{"formula": "h-BN", "sg": "P63/mmc, hexagonal", "xc": "non-SCC DFTB+LJ (tight binding)", "remark": "doubtful", "hole mass (harmonic mean over directions) [m_e]": 0.936}
{"formula": "TiSiO4", "sg": "F-43m, cubic", "xc": "LDA", "remark": "doubtful", "hole mass (harmonic mean over directions) [m_e]": 1.500}
{"formula": "matlockite-type PbFI", "xc": "WC", "remark": "doubtful: it relaxed to a cell whose proportions differ from the given one's by over 8%", "hole mass (harmonic mean over directions) [m_e]": 0.831}
{"formula": "V2LaLiO7", "sg": "I-4m2, tetragonal", "case": "[110] axis strained uniaxially by +3%", "xc": "r2SCAN", "hole mass (harmonic mean over directions) [m_e]": 1.461, "energy relative to the unstrained cell [meV/atom]": 6.659, "uniaxial stress, positive in tension [GPa]": 5.985}
{"formula": "MoSeTe", "sg": "R3m, rhombohedral", "xc": "vdW-DF2", "hole mass (harmonic mean over directions) [m_e]": 1.202, "shear modulus (Hill average) [GPa]": 24.89, "Young's modulus (Hill average) [GPa]": 63.38, "elastic constant C11 [GPa]": 122.8, "elastic constant C12 [GPa]": 40.88}
{"formula": "ordered BaZr0.5Ti0.5O3", "sg": "P4/mmm, tetragonal", "case": "+1% biaxial strain parallel to (100)", "xc": "LDA", "remark": "doubtful", "hole mass (harmonic mean over directions) [m_e]": 1.245}
{"formula": "SnHfMg4O8", "sg": "P2/m, monoclinic", "xc": "r2SCAN", "remark": "doubtful", "hole mass (harmonic mean over directions) [m_e]": 2.245}
{"formula": "TaBiCs4Cl12", "sg": "R-3m, rhombohedral", "case": "+1% biaxial strain parallel to (0001)", "xc": "PW91", "hole mass (harmonic mean over directions) [m_e]": 3.572}
{"formula": "beta-Si3N4", "sg": "P63/m", "xc": "r2SCAN", "hole mass (harmonic mean over directions) [m_e]": 1.013}
{"formula": "FeSbI", "sg": "Pmn21, orthorhombic", "xc": "r2SCAN", "hole mass (harmonic mean over directions) [m_e]": 0.818, "shear modulus (Hill average) [GPa]": 56.32, "Young's modulus (Hill average) [GPa]": 133.5, "Poisson's ratio (Hill average)": 0.185, "longitudinal speed of sound in a polycrystal [km/s]": 4.390}
{"formula": "InPO4", "sg": "P3121", "xc": "r2SCAN", "remark": "doubtful: the result may have an error that comes from the set-up or the analysis", "hole mass (harmonic mean over directions) [m_e]": 6.252}
{"formula": "ordered Si0.75Ge0.25O2", "sg": "P2, monoclinic", "xc": "PBEsol", "hole mass (harmonic mean over directions) [m_e]": 1.045}
{"formula": "AlB3N2As2", "sg": "Pmm2, orthorhombic", "case": "external pressure of 2 GPa", "xc": "LDA", "hole mass (harmonic mean over directions) [m_e]": 0.260}
{"formula": "NaO3Cl", "sg": "P21/m, monoclinic", "xc": "rSCAN", "remark": "doubtful", "hole mass (harmonic mean over directions) [m_e]": 3.719}
{"formula": "CsBaBr3", "sg": "Pnma", "case": "on the lattice of CsPbBr3", "xc": "LDA", "hole mass (harmonic mean over directions) [m_e]": 2.101}
{"formula": "Sc2AlInN4", "sg": "Pmm2", "case": "-2.4% biaxial strain in the (001) plane, other dimensions held", "xc": "PBEsol", "hole mass (harmonic mean over directions) [m_e]": 0.579, "mean in-plane stress, positive in tension [GPa]": -13.97}
{"formula": "MgZn3O4", "sg": "P3m1", "case": "+1.6% biaxial strain in the (0001) plane, other dimensions held", "xc": "PBEsol", "hole mass (harmonic mean over directions) [m_e]": 0.598, "energy relative to the unstrained cell [meV/atom]": 5.601, "mean in-plane stress, positive in tension [GPa]": 4.839}
{"formula": "TaAlLaNaO6", "sg": "F-43m, cubic", "xc": "PBEsol", "remark": "doubtful", "hole mass (harmonic mean over directions) [m_e]": 1.338}
{"formula": "SiP", "case": "two-dimensional crystal, biaxial in-plane strain ε = +1%", "xc": "LAK", "hole mass (harmonic mean over directions) [m_e]": 1.445}
{"formula": "Zn3SSeTe", "sg": "P3m1, trigonal", "xc": "PBE", "hole mass (harmonic mean over directions) [m_e]": 0.207, "shear modulus (Hill average) [GPa]": 26.22, "Young's modulus (Hill average) [GPa]": 67.69, "elastic constant C11 [GPa]": 93.80, "elastic constant C12 [GPa]": 35.33}
{"formula": "MgPbBr2I2", "sg": "Pmm2, orthorhombic", "xc": "vdW-DF-cx", "remark": "doubtful", "hole mass (harmonic mean over directions) [m_e]": 1.445}
{"formula": "ordered Cd0.4Zn0.6S0.6Se0.4", "sg": "R3m, rhombohedral", "case": "+1.6% biaxial strain parallel to (0001)", "xc": "LDA", "hole mass (harmonic mean over directions) [m_e]": 0.282, "energy relative to the unstrained cell [meV/atom]": 4.008, "mean in-plane stress, positive in tension [GPa]": 1.934}
{"formula": "ordered Mg0.4Zn0.6O", "sg": "R3m, rhombohedral", "case": "external pressure of 2 GPa", "xc": "vdW-DF2", "hole mass (harmonic mean over directions) [m_e]": 0.852}
{"formula": "ordered NaTa0.5Nb0.5O3", "sg": "R3, rhombohedral", "xc": "LDA", "remark": "doubtful", "hole mass (harmonic mean over directions) [m_e]": 2.292}
{"formula": "Nb2O5", "sg": "Pmmn, orthorhombic", "case": "(010) plane strained biaxially by +2.25%, remaining dimensions unchanged", "xc": "r2SCAN+rVV10", "hole mass (harmonic mean over directions) [m_e]": 2.196}
{"formula": "ordered MoS0.5Se1.5", "sg": "P3m1, trigonal", "case": "strained +3% in shear between [1-100] and [11-20]", "xc": "GFN1-xTB (tight binding)", "hole mass (harmonic mean over directions) [m_e]": 1.259, "energy relative to the unstrained cell [meV/atom]": 2.716, "shear stress [GPa]": 1.478}
{"formula": "BP", "sg": "P-6m2", "case": "+1% biaxial strain in the (0001) plane", "xc": "GFN1-xTB (tight binding)", "hole mass (harmonic mean over directions) [m_e]": 0.318, "energy relative to the unstrained cell [meV/atom]": 5.433, "mean in-plane stress, positive in tension [GPa]": 5.330}
{"formula": "SrAl2HfO6", "sg": "P4/mmm", "xc": "PBE", "hole mass (harmonic mean over directions) [m_e]": 0.843}
{"formula": "ordered W0.5Mo0.5O3", "sg": "P21, monoclinic", "case": "-1% biaxial strain parallel to (001)", "xc": "PBEsol", "remark": "doubtful", "hole mass (harmonic mean over directions) [m_e]": 1.736}
{"formula": "ordered SrHf0.5Zr0.5O3", "sg": "P4/mmm, tetragonal", "xc": "PBEsol", "remark": "doubtful", "hole mass (harmonic mean over directions) [m_e]": 1.223}
{"formula": "ZnBa2N2", "sg": "I4/mmm, tetragonal", "case": "-2% biaxial strain parallel to (100)", "xc": "PBEsol+D3", "remark": "doubtful: the gap is so narrow that the bands may be inverted", "hole mass (harmonic mean over directions) [m_e]": 0.643}
{"formula": "ordered Hf0.25Zr0.25Ti0.5O2", "sg": "Cmm2, orthorhombic", "xc": "MS2", "hole mass (harmonic mean over directions) [m_e]": 2.262}